* Bi₂O₃ [R3̄c, no. 167]: r2SCAN+D4 density 9.73 g/cc [observed: Bi2O3 (α, P21/c): density 9.39 g/cm³]
* LuCuS₂ [Pnma, no. 62]: HSE06 calculated Eg^dir 2.75 eV
* ordered AuTe₀.₅S₀.₅ [Cm, no. 8]: r2SCAN+D4 average volume per atom 24.7 Å^3/atom
* ordered Ga₀.₂₅Al₀.₇₅P [P2₁, no. 4]: r2SCANh formation energy per atom -0.71 eV atom⁻¹
* Li₂CrO₃ [C2/c, no. 15]: r2SCAN maximum magnetic moment on an individual atom 1.76 Bohr magnetons, saturation magnetization 0.48 T, magnitude of the spin polarisation of the Fermi-level density of states 100 %, FM stabilisation energy against the most favourable competing order 10 meV per magnetic atom
* SrPtGe [P6₃/mmc, no. 194]: PBE net magnetic moment μ 0.00 μB/atom
* Mg2Ru5Sn3 [C2/m], compare: mixture: PBEsol against the same mixture PBEsol energy relative to the mixture of competing phases 28 meV atom⁻¹
* ilmenite-type TlSbO₃ [R3̄, no. 148]: G0W0@r2SCAN (with r2SCAN's spin-orbit coupling added) calculated minimum direct band gap (G0W0+SOC) 4.38 eV, calculated Eg,dir − Eg (G0W0+SOC) 0.29 eV